First-principles data

InGaZnO4 (amorphous, quench rate = 270 K/ps), O atom (bonded to 1 In and 2 Ga; 3.39 Å from the defect) at interstitial H (charge -1; as H on metal; nearest metals Ga at 1.6 Å, Zn at 2.5 Å, Zn at 2.8 Å, Ga at 3.1 Å and Ga at 3.2 Å) / HSE06 on r2SCAN geometries (remark: such values missed their lab check; a learned potential made the glass; usually not the lowest form at this charge) / quadrupole coupling C_Q of ¹⁷O 5.05 MHz